Calculated properties

At the DFT (PBE) level, CdSe3Zn2 [P3m1, no. 156] (uniaxial strain ∥ [11-20]: +1.5%) shows a lowest zone-center optical phonon frequency (negative if imaginary) of 25.62 1/cm.
According to DFT-LDA, Ge2O6SnZr [R3m, no. 160] has a mh* (harmonic average over directions) of 1.920 m₀.
At the DFT (PBE) level, rocksalt scandium monosulfide shows a density of electronic states g(E) within roughly 0.2 eV on either side of the Fermi level of 0.543 states/eV per atom, a Fermi velocity averaged over the Fermi surface of 7.135 10⁵ m/s, a free-carrier plasma energy averaged over all directions of 6.501 eV and an orientationally averaged ρλ figure of merit of 8.771 10⁻¹⁶ Ω m².
According to DFT (PBE), ScMg2Se3F [P-6m2] (+1.5% biaxial strain in the (0001) plane) has an E(ε) − E(0) of 4.099 meV per atom and a ⟨σ∥⟩ (tension positive) of 2.399 GPa.
According to SCAN, C4CrMoW2 [Pmm2, no. 25] (44% unlike-species pairs, Pmm2 ordering) has a density of electronic states g(E) within roughly 0.4 eV on either side of the Fermi level of 0.224 states/eV per atom.
At the DFT (PBEsol) level, AlMgO4Sc [R3m, no. 160] shows a density of 3.369 g/cc, a mean NN distance of 1.981 Å, a lattice parameter a of 3.267 Å, a c-axis lattice parameter of 25.63 Å and an avg. NN distance at the Mg site (4 neighbors) of 1.971 Å.
At the DFT-LDA level, Na3NbS4 [P-43m, no. 215] (remark: doubtful: it includes the strain energy of another functional's geometry) shows an E_form of -1.07 eV/atom.
At the PBE0@PBE level, AsGe2SbTe5 [P3m1, no. 156] (remark: doubtful: the step to a band edge, which was taken from another method's bands, may not hold here) shows a calculated band-gap energy of 0.87 eV.